First-principles data

Crystal & Symmetry & Method & Logarithmic volume derivative of the magnetic moment & Bulk modulus B [GPa] \\
\hline
Ba4Ti2IrO10 & #64 & r2SCAN meta-GGA & 0.03 & 103 \\
Sc2Fe3Ir & #194 & r2SCAN meta-GGA & 1.17 & 130 \\
NiPt3 & #65 & r2SCAN meta-GGA & 1.29 & 242 \\
Ta2NiZn3 & #194 & r2SCAN meta-GGA & 3.22 & 181 \\
Y2Fe2Sn2C & C2/m & r2SCAN meta-GGA & 0.64 & 89.5 \\
Mn3As2 & C2/m & r2SCAN meta-GGA & 0.53 & 65.0 \\
L10 Ni2FeGa & #139 & r2SCAN meta-GGA & 1.03 & 178 \\
orthorhombic cobalt ditelluride & #58 & r2SCAN meta-GGA & 1.34 & 74.5 \\
YMnGe & Pnma & r2SCAN meta-GGA & 0.51 & 81.5 \\
Eu3Rh8B6 & Fmmm & r2SCAN meta-GGA & 0.05 & 183 \\
Sr2RuNbO6 & #87 & r2SCAN meta-GGA & 0.13 & 184 \\
CoTi2O2(PO4)2 & #14 & r2SCAN+U & 0.01 & 98.5 \\